crystal; symmetry; system; functional; remark; γ_surf [J/m²]
ilmenite-type CdSnO3(0001) slab; -; 10.0 Å thin film; DFT (PBEsol); -; 0.58
ordered Ta0.5Nb0.5N(11-20) slab; P-6m2; 7.4 Å thin film; DFT (PBE); -; 2.95
HfTiC2; Pmmn; (010) surface, 4.5 Å film; PET-OMAD-S (machine-learned potential); -; 1.89
ordered PbS0.75Te0.25(1 0 0) slab; C2/m; 7.1 Å thin film; MACE-MPA-0 (machine-learned potential); -; 0.46
alpha-rhombohedral B(0001) slab; -; 8.3 Å thin film; DFT (PBE); doubtful: it includes the strain energy of another functional's geometry; 3.52
WAs2(1 0 0) slab; C2/m; 8.0 Å thin film; r2SCAN meta-GGA; doubtful: it includes the strain energy of another functional's geometry; 1.26
γ-CuBr(1 1 0) slab; -; 6.1 Å thin film; PBEsol+D3(BJ); doubtful: it includes the strain energy of another functional's geometry; 0.25
L21 Ru2FeSn(1 1 0) slab; -; 4.3 Å thin film; MACE-MPA-0 (machine-learned potential); -; 1.52
TlBiTe2(11-20) slab; R-3m; 11.2 Å thin film; revPBE; doubtful: it includes the strain energy of another functional's geometry; 0.23
ordered GaAs0.8Sb0.2(11-20) slab; R3m; 6.2 Å thin film; AM05; doubtful: it includes the strain energy of another functional's geometry; 0.61
ordered In0.4Al0.6As0.8Sb0.2(11-20) slab; R3m; 6.3 Å thin film; DFT (PBEsol); -; 0.65
Cd3Hg3S3TeSe2(10-10) slab; P31m; 12.8 Å thin film; PET-MAD-S 1.6 (machine-learned potential); -; 0.24
FeCoB(1 1 0) slab; Fmmm; 5.3 Å thin film; DFT (PBE); doubtful: it includes the strain energy of another functional's geometry; 2.77
MnP-type NiSi; Pnma; (001) surface, 11.1 Å film; DFT (PBE); -; 2.04
NiCu(11-20) slab; P-6m2; 8.6 Å thin film; optB86b-vdW; doubtful: it includes the strain energy of another functional's geometry; 2.34
NaTl-type LiZn(1 1 1) slab; Fd-3m; 17.8 Å thin film; DFT (PBE); -; 0.68